Calculated properties

According to rev-vdW-DF2, TaF₅ on Ru(0001) with one hcp-hollow O per four surface Ru atoms in a (2×2) arrangement (coverage 0.99 per nm², intact) has a shortest bond from adsorbate Ta to surface O of 2.12 Å. At the r²SCAN+rVV10 level, TaI5 adsorbed on hydroxylated α-Al2O3(0001), with 15.3 bridging OH per nm² (coverage 0.73 per nm², intact) (remark: a bond of the surface opens) shows a shortest bond from adsorbate Ta to surface O of 1.82 Å, a shortest hydrogen bond (O-H···I, from the surface's H to the acceptor) of 2.22 Å and a largest change in I-Ta bond length on adsorption of 0.216 Å. At the r²SCAN+rVV10 level, TaF₅ on the 2×1 Si(100) surface, each dimer half OH- and half H-terminated, with the OH ends all on one side of the row (coverage 0.85 per nm², intact) shows a shortest bond from adsorbate Ta to surface O of 2.16 Å, a shortest hydrogen bond (O-H···F, from the surface's H to the acceptor) of 1.82 Å and a largest change in Ta-F bond length on adsorption of 0.058 Å.